First-principles data

According to r²SCAN+U+rVV10, Rb3Mn2Br8 in R-3m has a rubidium 4p occupation number per atom of 6.0, an occupied Rb 4p band center relative to the Fermi level of -9.76 eV, a manganese 3d occupation number per atom of 5.2, an occupied Mn 3d band center relative to the Fermi level of -3.21 eV, a bromine 4p occupation number per atom of 5.6 and an occupied Br 4p band center relative to the Fermi level of -1.71 eV.
At the DFT-r2SCAN level, Sr2CuNiN2 in Pmmm shows a copper 3d occupation number per atom of 9.6, an occupied Cu 3d band center relative to the Fermi level of -3.24 eV, a nickel 3d occupation number per atom of 8.7, an occupied Ni 3d band center relative to the Fermi level of -2.10 eV, a nitrogen 2p occupation number per atom of 4.6 and an occupied N 2p band center relative to the Fermi level of -3.39 eV.
At the DFT-r2SCAN level, YRhGa5 in P4/mmm shows an yttrium 4d occupation number per atom of 2.5, an occupied Y 4d band center relative to the Fermi level of -2.96 eV, a rhodium 4d occupation number per atom of 8.4, an occupied Rh 4d band center relative to the Fermi level of -3.24 eV, a gallium 4s occupation number per atom of 1.1 and an occupied Ga 4s band center relative to the Fermi level of -6.67 eV.
At the r²SCAN+U level, TiV3O8 in Cc shows a titanium 3d occupation number per atom of 1.9, an occupied Ti 3d band centre relative to the VBM of -4.82 eV, a vanadium 3d occupation number per atom of 2.9, an occupied V 3d band centre relative to the VBM of -4.10 eV, an oxygen 2p occupation number per atom of 4.9 and an occupied O 2p band centre relative to the VBM of -4.43 eV.
According to DFT-r2SCAN, CeCrOS2 in C2/m has a cerium 5d occupation number per atom of 1.3, an occupied Ce 5d band center relative to the Fermi level of -4.63 eV, a cerium 4f occupation number per atom of 1.2, an occupied Ce 4f band center relative to the Fermi level of -0.60 eV, a chromium 3d occupation number per atom of 4.4 and an occupied Cr 3d band center relative to the Fermi level of -3.08 eV.
According to DFT-r2SCAN, CeCo2Si2 in I4/mmm has a cerium 5d occupation number per atom of 2.6, an occupied Ce 5d band center relative to the Fermi level of -2.80 eV, a cerium 4f occupation number per atom of 1.0, an occupied Ce 4f band center relative to the Fermi level of -0.59 eV, a cobalt 3d occupation number per atom of 7.9 and an occupied Co 3d band center relative to the Fermi level of -1.92 eV.
At the r²SCAN+U level, Rb2MnV2O7 in P4_2/mnm shows an oxygen 2p occupation number per atom of 4.9 and an occupied O 2p band centre relative to the VBM of -2.98 eV.
At the DFT-r2SCAN level, YbAuGaAl2 in I4mm shows a gallium 4s occupation number per atom of 1.0, an occupied Ga 4s band center relative to the Fermi level of -6.98 eV, a gallium 4p occupation number per atom of 2.5, an occupied Ga 4p band center relative to the Fermi level of -3.00 eV, an aluminum 3p occupation number per atom of 2.1 and an occupied Al 3p band center relative to the Fermi level of -3.83 eV.
At the DFT-r2SCAN level, YTiF7 in P2_1/c shows an yttrium 4d occupation number per atom of 0.9, an occupied Y 4d band centre relative to the VBM of -2.35 eV, a titanium 3d occupation number per atom of 1.7, an occupied Ti 3d band centre relative to the VBM of -3.00 eV, a fluorine 2p occupation number per atom of 5.5 and an occupied F 2p band centre relative to the VBM of -1.63 eV.
According to DFT-r2SCAN, Cr6US8 in R-3 has a chromium 3d occupation number per atom of 4.9, an occupied Cr 3d band center relative to the Fermi level of -2.62 eV, a uranium 6d occupation number per atom of 1.8, a uranium 5f occupation number per atom of 3.2, an occupied U 5f band center relative to the Fermi level of -0.40 eV and a sulfur 3p occupation number per atom of 4.7.
According to DFT-r2SCAN, Y3Mg2 in R-3c has an yttrium 4d occupation number per atom of 2.2 and an occupied Y 4d band center relative to the Fermi level of -0.91 eV.
At the DFT-r2SCAN level, Ta4NbRu5 in P4/mmm shows a tantalum 5d occupation number per atom of 3.8, an occupied Ta 5d band center relative to the Fermi level of -3.59 eV, a niobium 4d occupation number per atom of 4.1, an occupied Nb 4d band center relative to the Fermi level of -2.43 eV, a ruthenium 4d occupation number per atom of 7.3 and an occupied Ru 4d band center relative to the Fermi level of -3.36 eV.
According to r²SCAN+U, FeTe6O13 in P-1 has an oxygen 2p occupation number per atom of 4.9 and an occupied O 2p band centre relative to the VBM of -4.19 eV.
At the DFT-r2SCAN level, NaBi2Sb3O11 in Pn-3 shows a bismuth 6s occupation number per atom of 1.8, an occupied Bi 6s band centre relative to the VBM of -7.71 eV, a bismuth 6p occupation number per atom of 1.3, an occupied Bi 6p band centre relative to the VBM of -2.79 eV, an antimony 5s occupation number per atom of 0.7 and an occupied Sb 5s band centre relative to the VBM of -8.11 eV.
At the DFT-r2SCAN level, InTi3S6 in R-3 shows an indium 5s occupation number per atom of 1.9, an occupied In 5s band center relative to the Fermi level of -3.36 eV, an indium 5p occupation number per atom of 0.9, a titanium 3d occupation number per atom of 2.7, an occupied Ti 3d band center relative to the Fermi level of -3.55 eV and a sulfur 3p occupation number per atom of 4.6.
According to r²SCAN+rVV10, CoTaTe4 in Pmn2_1 has a cobalt 3d occupation number per atom of 8.0, an occupied Co 3d band center relative to the Fermi level of -2.14 eV, a tantalum 5d occupation number per atom of 4.1, an occupied Ta 5d band center relative to the Fermi level of -2.98 eV, a tellurium 5s occupation number per atom of 1.8 and an occupied Te 5s band center relative to the Fermi level of -11.73 eV.
According to DFT-r2SCAN, RhPd2Bi4 in C2/m has a rhodium 4d occupation number per atom of 8.5, an occupied Rh 4d band center relative to the Fermi level of -2.47 eV, a palladium 4d occupation number per atom of 9.3, an occupied Pd 4d band center relative to the Fermi level of -3.29 eV, a bismuth 6s occupation number per atom of 1.8 and an occupied Bi 6s band center relative to the Fermi level of -11.12 eV.
At the r²SCAN+rVV10 level, La9CSb5O4 in P4/n shows a lanthanum 5d occupation number per atom of 1.7, an occupied La 5d band center relative to the Fermi level of -2.93 eV, a lanthanum 4f occupation number per atom of 0.2, an occupied La 4f band center relative to the Fermi level of -2.44 eV, a carbon 2p occupation number per atom of 3.0 and an occupied C 2p band center relative to the Fermi level of -1.14 eV.
At the r²SCAN+U level, Mn3V2O8 in Cmce shows a manganese 3d occupation number per atom of 5.1, an occupied Mn 3d band centre relative to the VBM of -2.74 eV, a vanadium 3d occupation number per atom of 2.9, an occupied V 3d band centre relative to the VBM of -4.59 eV, an oxygen 2p occupation number per atom of 5.0 and an occupied O 2p band centre relative to the VBM of -3.95 eV.
According to DFT-r2SCAN, Pd4BiSe in Imma has a selenium 4p occupation number per atom of 4.3 and an occupied Se 4p band center relative to the Fermi level of -4.87 eV.
According to r²SCAN+rVV10, EuBi2 in I41/amd has a europium 5d occupation number per atom of 1.7, a europium 4f occupation number per atom of 6.8, an occupied Eu 4f band center relative to the Fermi level of -0.49 eV, a bismuth 6s occupation number per atom of 1.7, an occupied Bi 6s band center relative to the Fermi level of -10.92 eV and a bismuth 6p occupation number per atom of 3.2.
According to r²SCAN+rVV10, BaTe4Cl6 in P-1 has a barium 5p occupation number per atom of 6.0, an occupied Ba 5p band centre relative to the VBM of -12.00 eV, a tellurium 5s occupation number per atom of 1.9, an occupied Te 5s band centre relative to the VBM of -10.65 eV, a tellurium 5p occupation number per atom of 3.6 and a chlorine 3p occupation number per atom of 5.6.
At the DFT-r2SCAN level, MgPtCu2 in I-4m2 shows a platinum 5d occupation number per atom of 9.4, an occupied Pt 5d band center relative to the Fermi level of -3.36 eV, a copper 3d occupation number per atom of 9.8 and an occupied Cu 3d band center relative to the Fermi level of -2.87 eV.
According to r²SCAN+U, TlZnMoF6 in Imma has a thallium 6s occupation number per atom of 1.9, an occupied Tl 6s band centre relative to the VBM of -3.55 eV, a thallium 6p occupation number per atom of 0.4, an occupied Tl 6p band centre relative to the VBM of -3.96 eV, a zinc 3d occupation number per atom of 9.9 and an occupied Zn 3d band centre relative to the VBM of -4.14 eV.
According to r²SCAN+U, Ca3Cr3(PO4)4 in P-1 has a chromium 3d occupation number per atom of 4.4, an occupied Cr 3d band centre relative to the VBM of -1.40 eV, a phosphorus 3p occupation number per atom of 1.0, an occupied P 3p band centre relative to the VBM of -7.01 eV, an oxygen 2p occupation number per atom of 5.1 and an occupied O 2p band centre relative to the VBM of -4.81 eV.
According to DFT-r2SCAN, Ce2NpZrN6 in P2_1/c has a neptunium 5f occupation number per atom of 3.8, an occupied Np 5f band centre relative to the VBM of -1.22 eV, a zirconium 4d occupation number per atom of 2.1, an occupied Zr 4d band centre relative to the VBM of -2.96 eV, a nitrogen 2p occupation number per atom of 3.8 and an occupied N 2p band centre relative to the VBM of -2.16 eV.
According to DFT-r2SCAN, Au4InSn2Bi in I4/mmm has a bismuth 6p occupation number per atom of 3.2 and an occupied Bi 6p band center relative to the Fermi level of -3.30 eV.
According to r²SCAN+rVV10, Ba6SbAs2I3 in C2/m has a barium 5p occupation number per atom of 6.0, an occupied Ba 5p band centre relative to the VBM of -13.03 eV, an antimony 5s occupation number per atom of 1.8, an occupied Sb 5s band centre relative to the VBM of -7.14 eV, an antimony 5p occupation number per atom of 5.0 and an occupied Sb 5p band centre relative to the VBM of -0.27 eV.
According to DFT-r2SCAN, La5ON4 in Immm has a lanthanum 5d occupation number per atom of 1.4, an occupied La 5d band center relative to the Fermi level of -2.64 eV, a lanthanum 4f occupation number per atom of 0.2, an occupied La 4f band center relative to the Fermi level of -2.37 eV, an oxygen 2p occupation number per atom of 4.8 and an occupied O 2p band center relative to the Fermi level of -4.54 eV.
According to DFT-r2SCAN, Co2Pt in I4_1/amd has a cobalt 3d occupation number per atom of 7.7, an occupied Co 3d band center relative to the Fermi level of -2.80 eV, a platinum 5d occupation number per atom of 9.0 and an occupied Pt 5d band center relative to the Fermi level of -3.88 eV.
At the DFT-r2SCAN level, ErAu3Al7 in R-3c shows an erbium 5d occupation number per atom of 2.3, an occupied Er 5d band center relative to the Fermi level of -2.57 eV, a gold 5d occupation number per atom of 9.5, an occupied Au 5d band center relative to the Fermi level of -6.19 eV, an aluminum 3p occupation number per atom of 2.3 and an occupied Al 3p band center relative to the Fermi level of -3.89 eV.
At the DFT-r2SCAN level, ScTi5Ga3 in P6_3/mcm shows a scandium 3d occupation number per atom of 1.9, an occupied Sc 3d band center relative to the Fermi level of -1.46 eV, a titanium 3d occupation number per atom of 2.9, an occupied Ti 3d band center relative to the Fermi level of -1.40 eV, a gallium 4s occupation number per atom of 1.2 and an occupied Ga 4s band center relative to the Fermi level of -6.81 eV.